First-principles data

Hf2Si2O5N2 in non-crystalline form, reaction Hf-O + HBr → Hf-Br + H-O of one molecule with one Hf-O bond, at one 2.05 Å bond picked for a low transition state, with the attacked Hf bonded to 4 O and 1 N, and the leaving O to 1 Si and 1 Hf at an angle of 139° to the bond, in the product
functional: r2SCAN+rVV10
remark: a learned potential made the glass; other bonds change too; the molecule splits at another bond first; the attacked bond doesn't fully break
partial charge of the attacked hafnium from Bader analysis: 2.58 e
net Bader charge on the departing O: -1.48 e
Bader charge q of the Br from the incoming molecule: -0.69 e
Bader charge on the transferred H atom: 0.68 e

gaseous Ga(OAc)3, name: tris(acetato)gallium
functional: binary-encounter-Bethe (BEB) theory on Hartree-Fock orbitals with an ωB97M-V threshold
remark: this method missed its lab check
peak electron-impact TICS: 22.3 Å²

the reaction HCOOH* → COOH* + H* on Mo(321) precovered with 10.8 F per nm², 1.11 nm² cell
functional: RPBE//rev-vdW-DF2
remark: the layer rearranges into a higher form than its reference, and a lower one may exist
Ea of the reverse step, with the products adsorbed apart as the reference: 0.63 eV

unmodified ZrN (100) surface, ordered monolayer of the carboxylic acid C5H10O2 (R-COOH → RCOO* + ½ H2, R = butyl), 4.77 molecules per square nanometre, with 1 in the computational cell
functional: rev-vdW-DF2
remark: not checked against measurements
ΔE_rxn per molecule (vs uncoated surface + gas, negative if favourable): -3.18 eV
reaction energy per unit area relative to the uncoated surface and gas-phase molecules (negative = favorable): -15.2 eV/nm²
work function of the bare surface: 2.73 eV